Computed values

3C-silicon carbide (F4̄3m, cubic), lanthanum-for-carbon substitution, q = +3, La relaxed off-site, no electron–phonon scattering, defect density 1e20 cm⁻³ by HSE06 (partly with r2SCAN force constants) + T-matrix and Boltzmann transport (remark: the same calculation in r2SCAN missed its lab check on dopants that give free carriers; the defect's scattering is probably a little low; may not be converged in the phonon mesh; from a small supercell, whose images affect the defect strongly) -> lattice thermal conductivity κ_L at 300 K including only the force-constant perturbation of the defect 193 W/m-K
wurtzite aluminum nitride, antimony-for-aluminum substitution, neutral defects, 1 × 10²⁰ cm⁻³, directionally averaged by PBEsol (partly with r2SCAN force constants) + T-matrix and Boltzmann transport (remark: the same calculation in r2SCAN missed its lab check) -> κ_lat at 300 K with the defects modeled as pure mass disorder 128 W/m-K, lattice thermal conductivity κ_L at 300 K including only the force-constant perturbation of the defect 121 W/m-K
monoclinic hafnium dioxide, vanadium-for-hafnium substitution, 1E20 defects/cm3, charge +1 each, free-carrier scattering off, lattice constants a < b < c by PBEsol (partly with r2SCAN force constants) + T-matrix and Boltzmann transport (remark: the same calculation in r2SCAN missed its lab check on dopants that give free carriers; the defect's scattering is probably a little low; the host's anharmonic force constants fit less well than usual) -> lattice thermal conductivity along the a axis at 300 K 11.3 W/m-K, phonon thermal conductivity in the b direction at 300 K 12.7 W/m-K, lattice thermal conductivity κ_L along c* at 300 K 9.77 W/m-K
beta-gallia, nitrogen-for-oxygen substitution, 3-fold O site (bonded to 2 tetrahedral Ga), q = +1, off-site N, without phonon–carrier scattering, defect density 1e20 cm⁻³, orientational average by PBEsol (partly with r2SCAN force constants) + T-matrix and Boltzmann transport (remark: the same calculation in r2SCAN missed its lab check on dopants that give free carriers) -> κ_lat at 300 K with the defects modeled as pure mass disorder 17.0 W/m-K